Computed values

Task: estimate the rev-vdW-DF2//r2SCAN+rVV10 result for the reaction HfCl4 → HfCl3* + Cl* on bare (100) face of TiC (1.21 nm² cell) (remark: r2SCAN+rVV10 missed its lab check on barriers).
Answer: activation energy from the adsorbed state 1.62 eV and E_TS relative to the separated reactants -0.94 eV

Task: estimate the r2SCAN on r2SCAN+rVV10 geometries result for a surface C atom (bonded to 3 H, and to O of the adsorbate; 1.2 Å below the adsorbate-free surface's top heavy atom) beside reacted H2O2 (split into CH4O (with CH3 from the slab, with no bond to the surface) and OH (on Si)) on α-cristobalite SiO₂(101) slab terminated by 2.4 Me3SiO and 2.4 OH groups per nm² of surface (coverage 0.61 per nm²) (remark: one of several forms of this termination; other products may be lower).
Answer: Q_Bader of C (ground state) 0.53 e and q_Bader(C) with the core hole (hole charge included) -0.60 e